Calculated properties

Within r²SCAN+rVV10, Co_3 on NH-terminated TiN(111), NH filling every site of the next N layer (most stable 3D or vertical isomer) (remark: an idealized termination) is found to have a d<sub>min</sub>(Co-Co) in the cluster of 2.39 Å, a distance to the nearest surface N atom of 1.95 Å, a cluster charge by Bader (QTAIM) partitioning of 0.99 e, a Hirshfeld net spin population N↑ − N↓ of the cluster of 6.0 Bohr magnetons and a cluster/support interaction energy with the isolated cluster kept at its adsorbed geometry (positive for attraction) of 4.63 eV. Within r²SCAN+rVV10, Co_6 on Ru(0001)-(2×2)-O (0.25 ML, hcp sites) (most stable 3D or vertical isomer) (remark: the slab's magnetism may be an artefact) is found to have a d<sub>min</sub>(Co-Co) in the cluster of 2.20 Å, a distance to the nearest surface O atom of 1.94 Å, a cluster charge by Bader (QTAIM) partitioning of 1.39 e, a Hirshfeld net spin population N↑ − N↓ of the cluster of 12.2 Bohr magnetons and a cluster/support interaction energy with the isolated cluster kept at its adsorbed geometry (positive for attraction) of 11.06 eV.